| Crystal | Symmetry | Case | Functional | Remark | Result |
|---|---|---|---|---|---|
| Bi$_2$CN$_{17}$ | P1, No. 1 | widely separated impurity pair | r2SCAN+D4 | - | total spin magnetic moment of the cell 2 μ_B; max. atomic spin moment m$_s$ 0.244 μ_B |
| Hf$_3$SnO$_8$ | C2/m, No. 12 | neutral missing hafnium atom (VHf) (site 1 of 2), periodic cell with 36 atoms | r2SCAN+rVV10 | - | total spin magnetic moment of the cell 4 μ_B; max. atomic spin moment m$_s$ 0.822 μ_B |
| calcium titanate-type MgAl$_2$O$_4$ | - | iron substitutional on magnesium (FeMg), 1 out of 6 | DFT (PBEsol) | - | total spin magnetic moment of the cell 4 μ_B; max. atomic spin moment m$_s$ 3.420 μ_B |
| TiBiAl2O6 | R3 | neutral Li interstitial, 40-atom cell | HSE06 hybrid DFT | - | total spin magnetic moment of the cell 5 μ_B; max. atomic spin moment m$_s$ 1.088 μ_B |
| CaY2Se4 | P2/m | P substituting for Se (5-fold site), 1 in 16 | r2SCAN+rVV10 | - | total spin magnetic moment of the cell 1 μ_B; max. atomic spin moment m$_s$ 0.441 μ_B |
| Ni | Fm-3m | Rh substituting for Ni, 1 in 27 | DFT (PBEsol) | doubtful | total spin magnetic moment of the cell 17.4 μ_B |
| zircon-type ScVO4 | I41/amd | Te substituting for Sc, 1 in 8 | r2SCAN+rVV10 | - | total spin magnetic moment of the cell 1 μ_B; max. atomic spin moment m$_s$ 0.702 μ_B |
| Sr$_2$OsH$_6$ | Fm$\bar{3}$m, No. 225 | sodium substitutional on strontium (NaSr), 1 out of 8 | r2SCAN+D3(BJ)-ATM | - | total spin magnetic moment of the cell 1 μ_B; max. atomic spin moment m$_s$ 0.121 μ_B |
| ZrNb$_3$O$_6$ | R$\bar{3}$, No. 148 | tungsten substitutional on niobium (WNb), 1 out of 12 | r2SCAN+D3(BJ)-ATM | - | total spin magnetic moment of the cell 1 μ_B; max. atomic spin moment m$_s$ 0.314 μ_B |
| Sr2CuSi2O7 | P-421m | K substituting for Sr, 1 in 8 | N12 | - | total spin magnetic moment of the cell 4.954 μ_B; max. atomic spin moment m$_s$ 0.666 μ_B |
| Bi$_2$O$_2$Se | I4/mmm, No. 139 | beryllium substitutional on bismuth (BeBi), 1 out of 10 | DFT (PBEsol) | doubtful: the moment doesn't fit the electron count, so bands are partly filled on this k-mesh | total spin magnetic moment of the cell 0.700 μ_B; max. atomic spin moment m$_s$ 0.117 μ_B |
| orthorhombic SrSnO$_3$ | Pnma, No. 62 | indium substitutional on tin (InSn), In doping level: 25% | r2SCAN meta-GGA | - | total spin magnetic moment of the cell 0.974 μ_B; max. atomic spin moment m$_s$ 0.117 μ_B |
| alpha-PbO2-type SnO$_2$ | - | yttrium substitutional on tin (YSn), 1 out of 8 | r2SCAN+D3(BJ) | - | total spin magnetic moment of the cell 1 μ_B; max. atomic spin moment m$_s$ 0.180 μ_B |
| Mg2Zn5S6Se | R3m | Cu substituting for Zn (site 5 of 5), 1 in 15 | r2SCAN+D3(BJ) | doubtful: the moment doesn't fit the electron count, so bands are partly filled on this k-mesh | total spin magnetic moment of the cell 0.745 μ_B; max. atomic spin moment m$_s$ 0.277 μ_B |
| La2SiO5 | P21/c | Sr substituting for La (7-fold site), 1 in 8 | r2SCAN meta-GGA | - | total spin magnetic moment of the cell 1 μ_B; max. atomic spin moment m$_s$ 0.464 μ_B |
| tau-MnAl | P4/mmm, No. 123 | cadmium substitutional on aluminum (CdAl), 1 out of 16 | TASK | doubtful | total spin magnetic moment of the cell 54.84 μ_B |
| Cs$_2$AgVS$_4$ | Fddd, No. 70 | tin substitutional on vanadium (Sn$_\text{V}$), Sn doping level: 25% | DFT-LDA | doubtful | total spin magnetic moment of the cell 0.969 μ_B |
| ordered ZnSe$_{0.5}$Te$_{0.5}$ | P3m1, No. 156 | neutral missing zinc atom (VZn) (site 6 of 8), periodic cell with 48 atoms | DFT (PBEsol) | doubtful | total spin magnetic moment of the cell 0.221 μ_B; max. atomic spin moment m$_s$ 0.035 μ_B |
| Sc2InGaN4 | Pmmm | neutral Sc vacancy, 32-atom cell | r2SCAN meta-GGA | doubtful: the moment doesn't fit the electron count, so bands are partly filled on this k-mesh | total spin magnetic moment of the cell 2.831 μ_B; max. atomic spin moment m$_s$ 0.332 μ_B |
| In2S2Se | - | Sb substituting for Se in a sheet, 11.1% Sb | HSE06 hybrid DFT | doubtful | total spin magnetic moment of the cell 1 μ_B |
| C-type Y$_2$O$_3$ | - | hydrogen substitutional on oxygen (HO), 1 out of 24 | BEEF-vdW | - | total spin magnetic moment of the cell 0.999 μ_B; max. atomic spin moment m$_s$ 0.138 μ_B |
| Sr2Ta2O7 | C2/m | N substituting for O (3-fold site), 1 in 21 | DFT (PBEsol) | - | total spin magnetic moment of the cell 1 μ_B; max. atomic spin moment m$_s$ 0.610 μ_B |
| GaTaO$_4$ | Pnc2, No. 30 | neutral gallium on the tantalum site (GaTa), periodic cell with 24 atoms | GAM | - | total spin magnetic moment of the cell 2 μ_B; max. atomic spin moment m$_s$ 0.616 μ_B |
| GeS$_2$ | P4$_2$/nmc, No. 137 | cobalt substitutional on germanium (CoGe), 1 out of 8 | PBEsol+SOC | doubtful: the moment doesn't fit the electron count, so bands are partly filled on this k-mesh | total spin magnetic moment of the cell 3.217 μ_B; max. atomic spin moment m$_s$ 1.851 μ_B; max. abs. orbital moment on a single atom 0.068 μ_B |
| NbTeBr$_3$ | P2/c, No. 13 | neutral niobium on the tellurium site (NbTe), periodic cell with 40 atoms | HSE06+D3(BJ) | - | total spin magnetic moment of the cell 1 μ_B; max. atomic spin moment m$_s$ 0.864 μ_B |
| CrSbS$_3$ | Pnma, No. 62 | bromine substitutional on sulfur (BrS) (next to 2 Cr and 1 Sb), 1 out of 24 | r2SCAN meta-GGA | doubtful: the moment doesn't fit the electron count, so bands are partly filled on this k-mesh | total spin magnetic moment of the cell 24.56 μ_B; max. atomic spin moment m$_s$ 2.953 μ_B |
| ordered Cd$_{0.25}$Hg$_{0.75}$Se | Pmn2$_1$, No. 31 | phosphorus substitutional on selenium (PSe) (site 1 of 3), 1 out of 16 | DFT-LDA | doubtful | total spin magnetic moment of the cell 0.022 μ_B; max. atomic spin moment m$_s$ 0.002 μ_B |
| Cs2RbK2CuSb2 | R-3m | neutral Cu vacancy, 32-atom cell | revPBE0 | - | total spin magnetic moment of the cell 1 μ_B; max. atomic spin moment m$_s$ 0.268 μ_B |
| half-Heusler TiPtGe | - | molybdenum substitutional on platinum (MoPt), 1 out of 8 | r2SCAN+D3(BJ)-ATM | - | total spin magnetic moment of the cell 4 μ_B; max. atomic spin moment m$_s$ 0.755 μ_B |
| GaAlBN$_3$ | P2$_1$, No. 4 | neutral missing aluminum atom (VAl), periodic cell with 36 atoms | r2SCAN+D4 | doubtful: the cell isn't fully relaxed | total spin magnetic moment of the cell 3 μ_B; max. atomic spin moment m$_s$ 0.519 μ_B |
| LaZnF$_5$ | C2/c, No. 15 | neutral copper interstitial defect (Cu$_\text{i}$), periodic cell with 28 atoms | r2SCAN meta-GGA | - | total spin magnetic moment of the cell 1 μ_B; max. atomic spin moment m$_s$ 0.272 μ_B |
| β-Y$_2$Si$_2$O$_7$ | - | chromium substitutional on silicon (CrSi), Cr doping level: 10% | DFT (PBEsol) | - | total spin magnetic moment of the cell 2 μ_B; max. atomic spin moment m$_s$ 1.517 μ_B |